{"formula": "SrMnF5", "sg": "C2/c", "case": "Br substituting for F (site 1 of 3), 1 in 20", "xc": "hybrid DFT (HSE06)", "remark": "not the ground state; doubtful", "theoretical largest E_g near the Fermi energy [eV]": 2.956}
{"formula": "magnesium cadmium zinc selenide (MgCdZnSe3)", "sg": "P3m1, no. 156", "case": "In_Zn center (site 2 of 2), 1-in-6 replacement", "xc": "hybrid DFT (HSE06)", "theoretical largest E_g near the Fermi energy [eV]": 1.385, "theoretical energy gap between occupied and unoccupied states [eV]": 0.000}
{"formula": "Cs2NaYCl6", "sg": "Fm-3m", "case": "neutral Cl vacancy, 30-atom cell", "xc": "DFT (r2SCAN)", "theoretical largest E_g near the Fermi energy [eV]": 4.206, "theoretical energy gap between occupied and unoccupied states [eV]": 0.866}
{"formula": "Ag3SbF12", "sg": "P-1, no. 2", "case": "O_F center (site 2 of 6), 1-in-24 replacement", "xc": "PBE0", "theoretical largest E_g near the Fermi energy [eV]": 2.380, "theoretical energy gap between occupied and unoccupied states [eV]": 2.380, "total spin moment per cell [μB]": 1, "maximum site-projected spin moment [μB]": 1.031}